At the RPBE//r2SCAN+rVV10 level, the reaction O-H* + SiHCl3 → O-SiHCl2* + HCl (first ligand exchange) on amorphous SiO2 with 4.1 OH groups per square nanometer (slab model with a 1.45 nm² lateral cell) (remark: r2SCAN+rVV10 missed its lab check on barriers; one patch of a glass that a learned potential made) shows an E_a (relative to the adsorbed state) of 0.88 eV, an energy of the transition state above the separated reactants of 1.20 eV, a reverse reaction barrier relative to the adsorbed product state of 1.13 eV and an E_a,overall incl. desorption (largest energy increase from any state to a later one) of 1.20 eV.
According to optB88-vdW//r2SCAN+rVV10, the reaction RuCpEt(CO)2 → Ru(C5H5)Et(CO)* + CO (RuCpEt(CO)2 = dicarbonyl(cyclopentadienyl)(ethyl)ruthenium) on amorphous Al2O3 surface bearing 7.2 OH groups per nm² (1.11 nm² of surface per supercell) (remark: r2SCAN+rVV10 missed its lab check on barriers; includes a surface proton's move; one patch of a glass that a learned potential made; the slab has a lower form) has an activation energy E_a referenced to the adsorbed state of 2.01 eV.
According to HSE06-D3(BJ)//r2SCAN+rVV10, the reaction H* + H* → H2(g) (recombinative desorption) at neighbouring atoms of two dimers in one row (Ge-H and Ge-H) on otherwise clean Si(001)-2×1, with its top three layers of Ge (slab model with a 2.36 nm² lateral cell) (remark: r2SCAN+rVV10 missed its lab check on barriers; a state with two lone dangling bonds may have a lower, spin-polarized form; its electronic state is in doubt) has a barrier height of 2.04 eV and a reverse reaction barrier relative to the adsorbed product state of 0.91 eV.
According to rev-vdW-DF2//r2SCAN+rVV10, the reaction SiH4(g) → SiH3* + H* (dissociative adsorption) at the two atoms of one dimer (bare Si and bare Si) on adsorbate-free Si(001)-(2×1) strained biaxially by −1.5% in the surface plane (slab model with a 2.29 nm² lateral cell) (remark: r2SCAN+rVV10 missed its lab check on barriers) has an E_a (relative to the adsorbed state) of 0.34 eV, an energy of the transition state above the separated reactants of -0.03 eV and a reverse activation energy of 1.99 eV.
According to optB88-vdW//r2SCAN+rVV10, the reaction ethanedithiol → C2H5S2* + H* (by S-H scission; ethanedithiol = 1,2-ethanedithiol) on amorphous HfO2 surface bearing 6.7 OH groups per nm² (1.19 nm² of surface per supercell) (remark: r2SCAN+rVV10 missed its lab check on barriers; one patch of a glass that a learned potential made) has an activation energy E_a referenced to the adsorbed state of 0.38 eV and a saddle-point energy relative to the isolated reactants of -0.90 eV.
At the HSE06-D3(BJ)//r2SCAN+rVV10 level, the reaction Hf-N-H* + BCl3 → Hf-N-BCl2* + HCl (next cycle's ligand exchange; following N-H* + HfCl4 → N-HfCl3* + HCl and then N-HfCl3* + NH3 → N-HfCl2(NH2)* + HCl and then N-HfCl2(NH2)* + NH3 → N-HfCl(NH2)2* + HCl and then N-HfCl(NH2)2* + NH3 → N-Hf(NH2)3* + HCl; the grafted Hf is bonded to one N and two NH2 of the surface) on β-Si3N4(0001) terminated with 6.0 NH2 and 6.0 NH groups per nm² (slab model with a 1.50 nm² lateral cell) (remark: r2SCAN+rVV10 missed its lab check on barriers) shows an activation energy referenced to an intermediate of 0.91 eV, an energy of the transition state above the separated reactants of -1.84 eV, an E_b,rev from an intermediate state of 1.34 eV and an E_a,overall incl. desorption (largest energy increase from any state to a later one) of 1.39 eV.
According to r2SCAN+rVV10, the reaction Ge2H6(g) → Ge2H5* + H* (dissociative adsorption) at the two atoms of one dimer (bare Ge and bare Ge) on otherwise H-covered Ge(001) with a (2×1) reconstruction (slab model with a 2.56 nm² lateral cell) (remark: this method missed its lab check on barriers) has an E_a (relative to the adsorbed state) of 0.54 eV, an energy of the transition state above the separated reactants of 0.00 eV, a reverse activation energy of 2.01 eV and an overall barrier height, largest energy difference between any state and a later, higher one of 0.54 eV.
At the r2SCAN+rVV10 level, the reaction Hf(OiPr)4 → C12H27HfO4* + H* (by C-H scission, on the surface's metal atoms; Hf(OiPr)4 = tetraisopropoxohafnium) on clean (100) surface of TiN (1.78 nm² of surface per supercell) (remark: this method missed its lab check on barriers) shows an activation energy E_a referenced to the adsorbed state of 1.83 eV and a saddle-point energy relative to the isolated reactants of -2.27 eV.